Computed values

DFT-HSE06 gives BaCu2(PO4)2 (P-1) a computed least direct gap of 3.99 eV.

DFT-HSE06 predicts that trigonal BaMg5Bi4 (P-3m1) has a computed least direct gap of 0.66 eV and a computed band gap with spin-orbit coupling of 0.00 eV.

DFT-HSE06 predicts that RaScAtO6 (P312) has a computed least direct gap of 2.61 eV, a computed band gap with spin-orbit coupling of 2.59 eV and a computed least direct gap with spin-orbit coupling of 2.59 eV.

DFT-HSE06 gives cubic Au3VTe4 (P-43m) a computed least direct gap of 1.23 eV, a computed band gap with spin-orbit coupling of 0.81 eV and a computed least direct gap with spin-orbit coupling of 1.25 eV.

DFT-HSE06 predicts that CsPbHoBr6 (P312) (remark: 4f levels left out) has a computed least direct gap of 4.89 eV.

DFT-HSE06 predicts that orthorhombic Cs2Li2ZrTe4 (C222) has a computed least direct gap of 2.47 eV, a computed band gap with spin-orbit coupling of 2.34 eV and a computed least direct gap with spin-orbit coupling of 2.43 eV.

DFT-HSE06 predicts that MgBe2N2 (P-3m1) has a computed least direct gap of 6.56 eV and a computed band gap with spin-orbit coupling of 5.39 eV.

DFT-HSE06 gives C10H14 (P21/c) a computed least direct gap of 4.88 eV and a computed band gap with spin-orbit coupling of 4.88 eV.

DFT-r2SCAN predicts that triclinic Bi2Mo2O7(TeO3)2 (P-1) has a computed least direct gap of 3.05 eV and a computed band gap with spin-orbit coupling of 2.83 eV.

DFT-HSE06 gives monoclinic Ba2TbAg5S6 (C2/m) (remark: 4f levels left out) a computed least direct gap of 2.41 eV.

DFT-HSE06 gives InAlS3 (P61) a computed least direct gap of 3.53 eV and a computed band gap with spin-orbit coupling of 3.43 eV.

DFT-HSE06 predicts that monoclinic LiSbBr4 (P2/m) has a computed least direct gap of 2.74 eV, a computed band gap with spin-orbit coupling of 2.32 eV and a computed least direct gap with spin-orbit coupling of 2.61 eV.